Simulation summary

- SrMgAgSi2 (space group #119): PBEsol formation energy per atom -0.39 eV/atom
- Mg5OTe4 (space group #119): PBEsol formation energy per atom -1.06 eV/atom
- HfRh2Al (space group #225): LAK formation energy per atom -1.06 eV/atom
- Zr2CuAl (space group #139): SCAN (remark: doubtful: it includes the strain energy of another functional's geometry) formation energy per atom -0.31 eV/atom
- HfZrS4 (space group P-3m1): MS0 (remark: doubtful: it includes the strain energy of another functional's geometry) formation energy per atom -1.67 eV/atom
- LiAuTe (space group #186): HSE06 formation energy per atom -0.60 eV/atom
- MAX-phase Hf2SnN: LDA formation energy per atom -1.33 eV/atom
- W2Ti (space group #65): HSE06 (remark: doubtful: it includes the strain energy of another functional's geometry) formation energy per atom 0.07 eV/atom
- MgHgGe2P4 (space group #82): PBEsol formation energy per atom -0.15 eV/atom
- TiCuB (space group #63): PBEsol formation energy per atom -0.65 eV/atom
- MnMg3Se4 (space group #111): N12 (remark: doubtful: it includes the strain energy of another functional's geometry) formation energy per atom -0.79 eV/atom
- AgCuIn2Se4 (space group #121): PBEsol formation energy per atom -0.38 eV/atom
- CuAgHgGeS3Te (space group #1): PBEsol formation energy per atom -0.22 eV/atom
- Zr4SnC2As (space group #187): HSE06 formation energy per atom -1.05 eV/atom
- Ag2BaSrSb2 (space group #115): r²SCAN formation energy per atom -0.61 eV/atom
- Zr4AlAsN2 (space group #187): PBEsol formation energy per atom -1.34 eV/atom
- Rb2MgI4 (space group #139): PBEsol formation energy per atom -1.46 eV/atom
- Hf3S2Se3Te (space group Cm): rVV10 formation energy per atom -1.14 eV/atom
- La10CuAu (space group #139): PBEsol formation energy per atom -0.13 eV/atom
- InGaAl2Sb4 (space group #8): PBEsol formation energy per atom -0.10 eV/atom
- ScTaMo4 (space group #216): optB88-vdW formation energy per atom -0.03 eV/atom
- B3GaP4 (space group #156): SevenNet-0 (machine-learned potential) formation energy per atom -0.27 eV/atom
- Mg2CdZnS4 (space group Amm2): HSE06 formation energy per atom -1.18 eV/atom
- ordered Mg3In0.5Al0.5 (space group #38): PET-OMAD-S (machine-learned potential) formation energy per atom -0.02 eV/atom